[MACE-MPA-0 (machine-learned potential)] Ba3Au2Hg2As4 (P-3m1) (remark: without LO-TO splitting): highest zone-center phonon frequency = 150 cm-1
[r2SCAN] Tl2SBr6 (Fm-3m, no. 225): mean electron effective mass = 0.35 m_e